Simulation summary

amorphous In-Ga-Zn oxide (In:Ga:Zn = 2:1:3), O atom (bonded to 1 In and 3 Zn; 2.93 Å from the defect) at an O vacancy (charge 0; the missing O was bonded to 3 In and 1 Zn; nearest metals In at 1.9 Å, Zn at 2.3 Å, In at 2.4 Å, In at 2.5 Å and Zn at 2.8 Å) by LAK on r2SCAN geometries (remark: such values missed their lab check; a learned potential made the glass; it may ionize in a larger cell; the sign means little, as η is near 1) -> ¹⁷O quadrupole coupling C_Q (eQV_zz/h) -2.42 MHz